{"formula": "monoclinic BaCu2Te2O6Cl2", "sg": "P21", "xc": "r2SCAN", "computed direct gap E_g^dir [eV]": 1.33, "computed fundamental gap including spin–orbit effects [eV]": 1.31}
{"formula": "rhombohedral Cu3BaS3", "sg": "R-3", "xc": "r2SCAN", "Ba 5p orbital occupancy per atom": 6.0, "Ba 5p-band center vs. E_F (occupied states) [eV]": -13.18, "Cu 3d orbital occupancy per atom": 9.7, "Cu 3d-band center vs. E_F (occupied states) [eV]": -2.18, "S 3p orbital occupancy per atom": 5.1, "S 3p-band center vs. E_F (occupied states) [eV]": -3.59}